DD-PBE0 on HSE06 geometries gives an O dopant on a P site adjacent to a S dopant on a P site (OP–SP) in zincblende InP in F-43m, No. 216 (charge +1, spin 1/2, about Cs symmetry, nucleus: O with 4 In at 2.30 to 2.31 Å, part of the defect, 2.31 Å from the atom with the most spin) (remark: this charge is never the stable one) an isotropic ¹⁷O hyperfine coupling a of -308 MHz, an axial ¹⁷O hyperfine coupling b (A∥ = a + 2b) of -1.40 MHz, a quadrupole coupling eQVzz/h of ¹⁷O of -0.20 MHz and a net spin on the atom (in its Voronoi cell) of 0.099 electrons.
HISS predicts that an Ir dopant on a Ga site (IrGa) in β-Ga2O3 in C2/m, No. 12 (Ga site in a shell of 6 O, mean radius 2.00 Å, charge states +1 and 0 with net moments of 1 μB and 0 μB respectively) (remark: this method missed its lab check) has a transition level above valence band (+1/0) of 2.82 eV and a transition level below conduction band (+1/0) of 2.58 eV. In experiments on Ga2O3 (C2/m), the defect level below the conduction band is 2.25 eV (single crystal, for Ir, deep donor, Ir3+/Ir4+, Ga(II) site, optical threshold, photoinduced IR absorption).
r²SCAN+rVV10 predicts that polar orthorhombic (Pca21) Hf0.5Zr0.5O2 with Sr on 3.12% of the cation sites and compensating vacancies on 1.56% of the O sites (clamped to the polar phase's (111) plane at +1% biaxial strain, in its own lowest orientation, one quasi-random Zr16Hf15SrO63 cell) (remark: not checked against measurements) has an energy relative to the polar Pca21 film of 0.0 meV per formula unit.
r²SCAN gives the substitutional-interstitial Co-N pair (Co on the Al site) in cubic Al in Fm-3m, No. 225 (supercell of 108 sites, pair distance 4.30 Å, 1 shared host neighbour, N with 4 neighbouring Al) a magnetic moment of Co of 0.23 μB and a magnetic moment of N of 0.00 μB.
rev-vdW-DF2 gives an ordered monolayer of the amine C18H39N (R-NH2 → RNH2*, R = octadecyl) on bare CoSi2(111), ending in a Si-Co-Si trilayer (2-molecule cell, 4.1 molecules/nm²) (remark: not checked against measurements; not every molecule is bonded to the surface) a reaction energy per molecule (from the uncoated surface and the gas, negative if favourable) of -2.15 eV and a reaction energy per area (from the uncoated surface and the gas, negative if favourable) of -8.8 eV/nm².
ωB97M-V//ωB97X-D3(BJ) gives the formation of Ti(CH3CH(CH3)O)3(SiH3) and CH3CH(CH3)OH from Ti(CH3CH(CH3)O)4 and SiH4 in the gas phase (remark: not checked against measurements) an activation enthalpy at 298 K (from separated reactants, singlet path) of 158.9 kJ/mol.
r²SCAN+rVV10//rev-vdW-DF2 predicts that the reaction HI* → H* + I* on Al-terminated γ-TiAl(110) precovered with 7.3 I per nm² (1.37 nm² cell) (remark: the same calculation in rev-vdW-DF2 missed its lab check on clean surfaces' barriers; the layer has a lower arrangement that the search missed; the surface itself rearranges; counts from the reactant's rearranged layer; the search may have missed a lower arrangement of the layer; may include a further rebuilding of the surface; the slab's lower magnetic state isn't used) has an energy of the transition state relative to the gas-phase reactant of 0.17 eV.
transition-state theory on r²SCAN+rVV10 predicts that the reaction Mg-O + H2 → Mg-H + H-O of one molecule with one Mg-O bond in MgSiO3 (amorphous) (one site picked for a low TS, d(Mg–O) = 2.01 Å, CN(attacked Mg) = 4 O, CN(leaving O) = 1 Si + 3 Mg, angles to the bond at O = 88°, 91°, 122°) (remark: not checked against measurements; a learned potential made the glass; other bonds change too; the search is unsure in glasses with a metal; rough, as the saddle's unstable mode wasn't resolved; includes a lasting rearrangement of the glass; a higher saddle may lie on the way; no tunnelling or back reaction) has a log10 of the rate per bond in s⁻¹ (in equilibrium with the gas at 1 bar, 400 °C) of -3.7 and a log10 of the rate per bond in s⁻¹ (in equilibrium with the gas at 1 bar, 900 °C) of 0.6.